formula & symmetry & method & ΔH$_{f}$ [eV per atom] \\
\hline
Ba3Mg2As4 & C2/m & HSE06 hybrid DFT & -1.16 \\
LaLiSTe & R-3m, No. 166 & PET-OMat-S (machine-learned potential) & -1.68 \\
LuNiCuZn & R3m, No. 160 & BEEF-vdW & -0.30 \\
Ta$_{2}$Al$_{3}$Si & Fmmm, No. 69 & OFR2 & 0.00 \\